Simulation summary

CoCu4Sn in F-43m was studied in r2SCAN (remark: not the ground state), where its ΔEf equals 0.2 eV/atom.
Within N12, Ag2ZnZrTe4 in I-4 is found to have a ΔEf of -0.3 eV/atom.
Within HSE06, WInO4 in C2/m is found to have a ΔEf of -1.8 eV/atom.
CoGe2Hf in P4/nmm was studied in PBEsol, where its ΔEf equals -0.6 eV/atom.